We ran MEAM (force field) on Fe$_2$Co [R32, #155] (-2.25% equibiaxial strain in (0001), other strain components zero) and found that its energy relative to the unstrained cell is 18.01 meV/atom and its mean in-plane stress, positive in tension is -11.87 GPa.
We ran MACE-MPA-0 (machine-learned potential) on NbWCo$_4$ [F$\bar{4}$3m, #216] (-0.75% [110] uniaxial strain) and found that its energy relative to the unstrained cell is 0.512 meV/atom and its uniaxial stress, positive in tension is -1.778 GPa.
When tetragonal perovskite lead titanate (-2% isotropic strain within the (001) plane) is calculated with PBEsol, the energy relative to the unstrained cell is 2.508 meV/atom and the mean in-plane stress, positive in tension is -1.796 GPa.
When c-boron phosphide (+3% uniaxial deformation along [111], cell otherwise fixed) is calculated with r2SCAN, the energy relative to the unstrained cell is 13.41 meV/atom and the uniaxial stress, positive in tension is 11.93 GPa.
When Ga5AlP6 [Cm] (-2% uniaxial strain along [010]) is calculated with GFN1-xTB (tight binding), the energy relative to the unstrained cell is 2.964 meV/atom and the uniaxial stress, positive in tension is -2.175 GPa.
When RhCo [R$\bar{3}$m, #166] (+1% [11$\bar{2}$0] uniaxial strain) is calculated with CHGNet 0.3.0 (machine-learned potential), the energy relative to the unstrained cell is 0.523 meV/atom and the uniaxial stress, positive in tension is 1.332 GPa.
When Mo$_2$Sn$_3$S$_{10}$ [C2/m, #12] (-1.2% [010] uniaxial strain) is calculated with rev-vdW-DF2, the energy relative to the unstrained cell is 1.104 meV/atom and the uniaxial stress, positive in tension is -1.470 GPa.
We ran PET-OMat-S (machine-learned potential) on MnCoNi2 [Pmmm] (+1.5% biaxial strain in the (010) plane) and found that its energy relative to the unstrained cell is 2.394 meV/atom and its mean in-plane stress, positive in tension is 2.128 GPa.